Calculated properties

- zirconium(IV) oxide [C2/m]: GGA-PBE mean distance from the Zr site to its first shell of neighbours 2.107 Å
- NiPtZr2Si2 [P21/m]: GGA-PBEsol mean distance from the Zr site to its first shell of neighbours 2.944 Å